Calculated properties

orthorhombic CaSSeSn (Pmm2, #25)
functional: PET-OMAD-S (machine-learned potential)
minimum optical phonon frequency ω_min at the Γ point (imaginary modes negative): 32.95 cm⁻¹

orthorhombic Br3CsIn (Imm2, #44)
functional: SevenNet-0 (machine-learned potential)
bulk modulus K: 4 GPa

tetragonal AgHfIrSn (I-4m2, #119)
functional: DFT (PBEsol)
minimum optical phonon frequency ω_min at the Γ point (imaginary modes negative): 92.99 cm⁻¹

monoclinic I6SnSr2 (C2/m, #12)
functional: LDA (VWN)
calculated band gap: 2.3 eV

trigonal CdF6ScTl (P312, #149)
functional: DFT (PBEsol)
remark: without LO-TO splitting
highest-frequency Γ mode without LO–TO splitting: 471 cm⁻¹

rhombohedral AsLa2Se (R-3m, #166)
functional: r²SCAN+D3(BJ)-ATM
formation enthalpy: -2.1 eV/atom

tetragonal Ga3Os (P42/mnm, #136), at 3 GPa
functional: TASK
calculated band gap: 1.1 eV

Cu2In2Te3S (C2)
functional: hybrid DFT (HSE06)
formation enthalpy: -0.5 eV/atom

Sr5MgO6 (C2/m), +3% biaxial strain in the (100) plane
functional: DFT (r2SCAN)
a-axis length: 6.070 Å
b-axis lattice constant: 11.02 Å
c-axis lattice parameter: 6.323 Å
crystallographic density D_x: 4.675 g/cc
mean NN distance: 2.453 Å
shortest Sr–neighbor distance in the first coordination shell: 2.522 Å

monoclinic Ag3InSr2 (Cm, #8), at 3 GPa
functional: DFT (PBEsol)
minimum optical phonon frequency ω_min at the Γ point (imaginary modes negative): 64.70 cm⁻¹

triclinic AlCl6Rb (P1, #1)
functional: r²SCAN+D3(BJ)-ATM
remark: doubtful
directionally averaged hole effective mass (harmonic mean): 4.471 m_e

trigonal calcium nitride (Ca3N2) (P-3m1, #164), under biaxial strain of +2.4% in the (10-10) plane, other dimensions fixed
functional: DFT (PBEsol)
minimum optical phonon frequency ω_min at the Γ point (imaginary modes negative): 102.4 cm⁻¹

orthorhombic ordered Hg0.5Mg0.5S0.75Se0.25 (Pmm2, #25)
functional: PET-MAD-S 1.6 (machine-learned potential)
minimum optical phonon frequency ω_min at the Γ point (imaginary modes negative): 26.11 cm⁻¹

monoclinic Al2Ga2Sb2SnTe (C2, #5)
functional: PBEsol+D3(BJ)
V/N: 28 Å^3/atom

orthorhombic AsPdSb (Pmn21, #31)
functional: HISS
remark: without LO-TO splitting
highest-frequency Γ mode without LO–TO splitting: 243 cm⁻¹

Pb2HfNbO6 (R3m)
functional: DFT (PBEsol)
remark: without LO-TO splitting
highest-frequency Γ mode without LO–TO splitting: 780 cm⁻¹